DFT results

HSE06 on r²SCAN+rVV10 geometries gives antipolar orthorhombic (Pbca) ZrO2 with Y on 6.25% of the cation sites and Mo on 3.12% of the cation sites (stress-free, one quasi-random Zr29Y2MoO64 cell) (remark: not checked against measurements) a calculated E_gap (counting any defect levels) of 3.28 eV.
HSE06 on r²SCAN+rVV10 geometries gives Pca2₁ Hf0.5Zr0.5O2 with 12.5% Ti on the cation sites (uniform switching through the tetragonal structure, (111) film, ε_biax = -2%, one quasirandom Hf14Zr14Ti4O64 cell) (remark: the tetragonal structure is distorted) a calculated E_gap (at the transition state) of 4.78 eV.
HSE06 on r²SCAN+rVV10 geometries gives wurtzite-type Zn0.67Mg0.33O with strontium substituted on 16.7% of the cation sites (relaxed lattice parameters and positions (zero stress), one Zn24Mg16Sr8O48 SQS, no configurational averaging) (remark: this method missed its lab check) a calculated E_gap (counting any defect levels) of 3.47 eV.
DFT (PBEsol) predicts that zinc blende GaN with Mg on 12.5% of the cation sites and W on 4.17% of the cation sites (stress-free, one quasi-random Ga40Mg6W2N48 cell) (remark: the same calculation in HSE06 missed its lab check) has a calculated E_gap (counting any defect levels) of 1.02 eV.
DFT (r2SCAN) predicts that monoclinic P21/c HfO2 with 6.25% cation-site Tm doping and 1.56% of O sites vacant for charge compensation (relaxed lattice parameters and positions (zero stress), one Hf30Tm2O63 SQS, no configurational averaging) (remark: not checked against measurements; 4f levels left out) has a calculated E_gap (counting any defect levels) of 4.07 eV.
HSE06 on r²SCAN+rVV10 geometries predicts that polar Pca2₁ HfO2 with cation-site fractions of 9.38% Al and 9.38% V (relaxed lattice parameters and positions (zero stress), one Hf26Al3V3O64 SQS, no configurational averaging) (remark: not checked against measurements) has a calculated E_gap (counting any defect levels) of 3.12 eV.
HSE06 on r²SCAN+rVV10 geometries predicts that perovskite SrZrO3 with 1 Mg and 1 W both substituting for Zr per 8 formula units (space group P-1, lowest-energy configuration sampled, fully relaxed at zero pressure) (remark: not checked against measurements) has a calculated E_gap of 3.59 eV.
DFT-LDA gives Hf0.5Zr0.5O2 + 6.25 at.% Sn (cation basis), orthorhombic Pbca, antipolar (epitaxially strained to the (111) plane of the polar phase at +2% biaxial strain, in its own lowest-energy orientation, single Hf15Zr15Sn2O64 SQS) (remark: not checked against measurements) a calculated E_gap (counting any defect levels) of 3.56 eV.
rev-vdW-DF2 predicts that AbbA/CaaC/AccA/CbbC-stacked 4-layer GaS (stacking notation starts at the bottom, capitals mark anions) (remark: not checked against measurements) has a calculated E_gap of 1.75 eV.
HSE06 on r²SCAN+rVV10 geometries predicts that wurtzite Al0.67Sc0.33N with substitutional Si (2.08% of cations) and substitutional C (2.08% of anions) (zero stress, single Al31Sc16SiCN47 SQS, lowest-energy unconstrained switching path found, 48 f.u. reversed) has a calculated E_gap (at the transition state) of 3.82 eV.
HSE06 on r²SCAN+rVV10 geometries predicts that wurtzite GaN with Sr on 4.17% of the cation sites and Ge on 4.17% of the cation sites (stress-free, one quasi-random Ga44Sr2Ge2N48 cell, lowest unconstrained path found for polarization reversal in 48 formula units) has a calculated E_gap (at the transition state) of 2.57 eV.
HSE06 on r²SCAN+rVV10 geometries gives polar Pca2₁ Hf0.5Zr0.5O2 with cation-site fractions of 6.25% La and 6.25% Ta (epitaxially strained to the (001) plane of the polar phase at +2% biaxial strain, in its own lowest-energy orientation, single Hf14Zr14La2Ta2O64 SQS) (remark: not checked against measurements) a calculated E_gap (counting any defect levels) of 5.30 eV.
rev-vdW-DF2 predicts that a bilayer of GaSe-type GaInS2 (S-In-Ga-S from the bottom) on SnSe2 in AbC BccB stacking (sites lettered from the bottom, anions in capitals, strained to a common lattice) (remark: not checked against measurements) has a calculated E_gap of 0.60 eV.
DFT (PBEsol) predicts that antipolar orthorhombic Pbca ZrO2 with cation fractions of 6.25% calcium and 12.5% tantalum (relaxed lattice parameters and positions (zero stress), one Zr26Ta4Ca2O64 SQS, no configurational averaging) (remark: not checked against measurements) has a calculated E_gap (counting any defect levels) of 3.23 eV.
rev-vdW-DF2 predicts that a bilayer of GaSe-type Ga2SSe (S-Ga-Ga-Se from the bottom) on HfS2 in AbC AccA stacking (sites labeled bottom to top, uppercase for anions and lowercase for cations, strained to the same lattice parameter) (remark: not checked against measurements) has a calculated E_gap of 0.97 eV.
DFT (r2SCAN) gives Pca2₁ ZrO2 with 6.25% Sn on the cation sites ((001) layer biaxially strained by -2%, one Zr30Sn2O64 quasirandom cell, no configurational averaging) (remark: not checked against measurements) a calculated E_gap (counting any defect levels) of 4.27 eV.
DFT-LDA gives Tb-doped antipolar orthorhombic Pbca Hf0.5Zr0.5O2 with 18.8% Tb on the cation sites and 4.69% charge-compensating O vacancies on the O sites (relaxed lattice parameters and positions (zero stress), one Hf13Zr13Tb6O61 SQS, no configurational averaging) (remark: not checked against measurements; the antipolar phase is strongly distorted; a more distorted form of the stress-free antipolar phase is lower; 4f levels left out) a calculated E_gap (counting any defect levels) of 3.78 eV.
r²SCAN+rVV10 predicts that zinc blende GaN with Li on 8.33% of the cation sites and Hf on 16.7% of the cation sites (stress-free, one quasi-random Ga36Hf8Li4N48 cell) (remark: the same calculation in HSE06 missed its lab check) has a calculated E_gap (counting any defect levels) of 0.96 eV.
HSE06 on r²SCAN+rVV10 geometries gives La/W co-doped tetragonal Hf0.5Zr0.5O2 (P42/nmc) with 6.25% La and 3.12% W on the cation sites (relaxed lattice parameters and positions (zero stress), one Zr15Hf14La2WO64 SQS, no configurational averaging) (remark: not checked against measurements) a calculated E_gap (counting any defect levels) of 4.31 eV.
HSE06 on r²SCAN+rVV10 geometries gives polar orthorhombic (Pca21) Hf0.5Zr0.5O2 with Lu on 6.25% of the cation sites and compensating vacancies on 1.56% of the O sites (uniform switching through the tetragonal structure, (111) film, ε_biax = +2%, one quasirandom Hf15Zr15Lu2O63 cell) a calculated E_gap (at the transition state) of 5.26 eV.
HSE06 on r²SCAN+rVV10 geometries predicts that polar orthorhombic (Pca21) HfO2 with La on 6.25% of the cation sites and compensating vacancies on 1.56% of the O sites (clamped to the polar phase's (111) plane at -2% biaxial strain, in its own lowest orientation, one quasi-random Hf30La2O63 cell) (remark: not checked against measurements) has a calculated E_gap (counting any defect levels) of 5.23 eV.
HSE06 on r²SCAN+rVV10 geometries predicts that NaCl-type MgO supercell (16 f.u.) with 1 Nb and 3 Li substituting for Mg (minimum-energy configuration among those tried, full stress relaxation, space group 42 (Fmm2)) (remark: not checked against measurements) has a calculated E_gap of 4.67 eV.
HSE06 on r²SCAN+rVV10 geometries gives 1L AgGaP2S6 (CuInP2S6 prototype) (geometry optimization started from a polar phase) (remark: not checked against measurements; it has no polar well) a calculated E_gap of 2.41 eV.
HSE06 on r²SCAN+rVV10 geometries gives Ga-doped antipolar orthorhombic Pbca ZrO2 with 6.25% Ga on the cation sites and 1.56% charge-compensating O vacancies on the O sites (epitaxially strained to the (111) plane of the polar phase at -1% biaxial strain, in its own lowest-energy orientation, single Zr30Ga2O63 SQS) (remark: not checked against measurements) a calculated E_gap (counting any defect levels) of 5.09 eV.